{"formula": "otherwise hydrogen-covered silicon (001)-(2×1) surface", "case": "reaction Si2H5* + H* → SiH2* + SiH4(g) (elimination from an adsorbed fragment; the group's SiH3 leaves with the other site's H, and its Si atom bonds to that site) at the two atoms of one dimer (Si-Si2H5 and Si-H), cell cross-section 2.36 nm² parallel to the surface", "xc": "RPBE//r2SCAN+rVV10", "remark": "not checked against measurements", "reaction barrier [eV]": 2.55, "reverse barrier from the adsorbed products [eV]": 1.31}
{"formula": "amorphous SiO2 with 4.1 OH per nm²", "case": "etch step (*O)3Si(OH) + HF(g) → (*O)2SiF(OH) + *OH (HF breaking the Si-O back bond, with a neighbouring group of the surface as the proton's relay), at a site where one Si atom starts bonded to O at 1.59, O at 1.61, O at 1.64, O at 1.65 Å, 1.45 nm² cell", "xc": "ωB97M-V//r2SCAN+rVV10", "remark": "r2SCAN+rVV10 missed its lab check on barriers; one patch of a glass that a learned potential made; one site of one small amorphous model; the surface is metastable, as it has a lower form", "activation barrier relative to the adsorbed state [eV]": 1.02, "transition state energy with respect to the separated reactants [eV]": 0.32, "reverse activation barrier, Ea,rev [eV]": 1.59}